[anisotropic Eliashberg theory in r²SCAN] B2 ZrRu (space group Pm3̄m, no. 221): r2SCAN superconducting critical temperature from the anisotropic Eliashberg equations with any spin–orbit coupling (SOC) correction applied = 0.0 K
[anisotropic Eliashberg theory in r²SCAN] MoNiB2 (space group Pnma): r2SCAN superconducting critical temperature from the anisotropic Eliashberg equations with any spin–orbit coupling (SOC) correction applied = 0.0 K
[anisotropic Eliashberg theory in r²SCAN] scandium zirconium nitride ScZr₅N₆ (space group C2/m, no. 12): r2SCAN superconducting critical temperature from the anisotropic Eliashberg equations with any spin–orbit coupling (SOC) correction applied = 7.8 K
[anisotropic Eliashberg theory in r²SCAN] Ti₈C₃N₄ (space group C2/m, no. 12): r2SCAN superconducting critical temperature from the anisotropic Eliashberg equations with any spin–orbit coupling (SOC) correction applied = 0.0 K
[anisotropic Eliashberg theory in r²SCAN] Ca-Mg-Zn compound CaMg₄Zn₂ (space group P4₂/mnm, no. 136): r2SCAN superconducting critical temperature from the anisotropic Eliashberg equations with any spin–orbit coupling (SOC) correction applied = 0.4 K
[anisotropic Eliashberg theory in r²SCAN] vanadium molybdenum boride VMoB₂ (space group Amm2, no. 38), spin-orbit: if heavy: r2SCAN superconducting critical temperature from the anisotropic Eliashberg equations with any spin–orbit coupling (SOC) correction applied = 1.4 K
[anisotropic Eliashberg theory in r²SCAN] zirconium molybdenum phosphide ZrMoP (space group P6̄2m, no. 189): r2SCAN superconducting critical temperature from the anisotropic Eliashberg equations with any spin–orbit coupling (SOC) correction applied = 0.0 K
[anisotropic Eliashberg theory in r²SCAN] Sc₄BS₃ (space group R3̄m, no. 166), spin-orbit: if heavy: r2SCAN superconducting critical temperature from the anisotropic Eliashberg equations with any spin–orbit coupling (SOC) correction applied = 15.2 K
[anisotropic Eliashberg theory in r²SCAN] Sr-Ag compound SrAg (space group Cmcm, no. 63), spin-orbit: if heavy: r2SCAN superconducting critical temperature from the anisotropic Eliashberg equations with any spin–orbit coupling (SOC) correction applied = 0.0 K
[anisotropic Eliashberg theory in r²SCAN] ordered ScSe₀.₂S₀.₈ (space group R3̄m, no. 166): r2SCAN superconducting critical temperature from the anisotropic Eliashberg equations with any spin–orbit coupling (SOC) correction applied = 8.3 K
[anisotropic Eliashberg theory in r²SCAN] scandium titanium nitride ScTi₄N₅ (space group I4/m, no. 87), spin-orbit: if heavy: r2SCAN superconducting critical temperature from the anisotropic Eliashberg equations with any spin–orbit coupling (SOC) correction applied = 10.3 K
[anisotropic Eliashberg theory in r²SCAN] spinel CuRh₂S₄: r2SCAN superconducting critical temperature from the anisotropic Eliashberg equations with any spin–orbit coupling (SOC) correction applied = 3.2 K
[anisotropic Eliashberg theory in r²SCAN] palladium phosphide PdP₃ (space group Im3̄, no. 204): r2SCAN superconducting critical temperature from the anisotropic Eliashberg equations with any spin–orbit coupling (SOC) correction applied = 7.7 K
[anisotropic Eliashberg theory in r²SCAN] CrB-type NbB: r2SCAN superconducting critical temperature from the anisotropic Eliashberg equations with any spin–orbit coupling (SOC) correction applied = 0.0 K
[anisotropic Eliashberg theory in r²SCAN] Mo (space group Im-3m): r2SCAN superconducting critical temperature from the anisotropic Eliashberg equations with any spin–orbit coupling (SOC) correction applied = 1.0 K
[anisotropic Eliashberg theory in r²SCAN] Y₈P₃S₄ (space group C2/m, no. 12): r2SCAN superconducting critical temperature from the anisotropic Eliashberg equations with any spin–orbit coupling (SOC) correction applied = 0.0 K
[anisotropic Eliashberg theory in r²SCAN] yttrium boride YB₁₂ (space group Fm3̄m, no. 225): r2SCAN superconducting critical temperature from the anisotropic Eliashberg equations with any spin–orbit coupling (SOC) correction applied = 0.0 K
[anisotropic Eliashberg theory in r²SCAN] La2Al2Ge3 (space group C2/m): r2SCAN superconducting critical temperature from the anisotropic Eliashberg equations with any spin–orbit coupling (SOC) correction applied = 2.5 K
[anisotropic Eliashberg theory in r²SCAN] niobium molybdenum carbide NbMoC (space group Fdd2, no. 43): r2SCAN superconducting critical temperature from the anisotropic Eliashberg equations with any spin–orbit coupling (SOC) correction applied = 1.4 K
[anisotropic Eliashberg theory in r²SCAN] MoSi (space group P213): r2SCAN superconducting critical temperature from the anisotropic Eliashberg equations with any spin–orbit coupling (SOC) correction applied = 11.5 K
[anisotropic Eliashberg theory in r²SCAN] La-Mg-Pd compound LaMg₄Pd (space group Cmcm, no. 63), spin-orbit: if heavy: r2SCAN superconducting critical temperature from the anisotropic Eliashberg equations with any spin–orbit coupling (SOC) correction applied = 0.7 K
[anisotropic Eliashberg theory in r²SCAN] barium palladium germanide BaPd₃Ge (space group Imma, no. 74): r2SCAN superconducting critical temperature from the anisotropic Eliashberg equations with any spin–orbit coupling (SOC) correction applied = 0.4 K
[anisotropic Eliashberg theory in r²SCAN] Sr-Pd-In compound SrPdIn₂ (space group Cmcm, no. 63): r2SCAN superconducting critical temperature from the anisotropic Eliashberg equations with any spin–orbit coupling (SOC) correction applied = 0.0 K
[anisotropic Eliashberg theory in r²SCAN] Sc2Cu5Ga3 (space group Cmc21): r2SCAN superconducting critical temperature from the anisotropic Eliashberg equations with any spin–orbit coupling (SOC) correction applied = 0.0 K
[anisotropic Eliashberg theory in r²SCAN] Nb3GaN (space group Cmcm): r2SCAN superconducting critical temperature from the anisotropic Eliashberg equations with any spin–orbit coupling (SOC) correction applied = 3.3 K
[anisotropic Eliashberg theory in r²SCAN] CaRu₂SiC (space group Cmcm, no. 63): r2SCAN superconducting critical temperature from the anisotropic Eliashberg equations with any spin–orbit coupling (SOC) correction applied = 9.1 K
[anisotropic Eliashberg theory in r²SCAN] Ti₂InN MAX phase, spin-orbit: if heavy: r2SCAN superconducting critical temperature from the anisotropic Eliashberg equations with any spin–orbit coupling (SOC) correction applied = 1.9 K
[anisotropic Eliashberg theory in r²SCAN] D019 Ti3In (space group P63/mmc): r2SCAN superconducting critical temperature from the anisotropic Eliashberg equations with any spin–orbit coupling (SOC) correction applied = 0.0 K
[anisotropic Eliashberg theory in r²SCAN] lanthanum zinc silicide La₆ZnSi₂ (space group Immm, no. 71): r2SCAN superconducting critical temperature from the anisotropic Eliashberg equations with any spin–orbit coupling (SOC) correction applied = 0.9 K
[anisotropic Eliashberg theory in r²SCAN] TiNb2C2 (space group R-3m), spin-orbit: if heavy: r2SCAN superconducting critical temperature from the anisotropic Eliashberg equations with any spin–orbit coupling (SOC) correction applied = 0.0 K
[anisotropic Eliashberg theory in r²SCAN] zirconium aluminum carbide Zr₃AlC₄ (space group Pm3̄m, no. 221): r2SCAN superconducting critical temperature from the anisotropic Eliashberg equations with any spin–orbit coupling (SOC) correction applied = 3.3 K
[anisotropic Eliashberg theory in r²SCAN] Sc₄SiS₂ (space group Cmc2₁, no. 36), spin-orbit: if heavy: r2SCAN superconducting critical temperature from the anisotropic Eliashberg equations with any spin–orbit coupling (SOC) correction applied = 0.3 K